Calculated properties

the aqueous conversion of [Ru(NH3)5(H2O)2]⁴⁺ (capped octahedral, singlet) to [Ru(NH3)5(H2O)]⁴⁺ (octahedral, triplet) (balanced by liquid water) was studied in ωB97M-V/SMD//B3LYP-D4 with 12 explicit outer waters and a learned potential's vibrations (remark: not checked against measurements; unsure by about 10 kJ/mol), where its standard free energy change ΔG° at 25 °C equals 20.0 kJ/mol.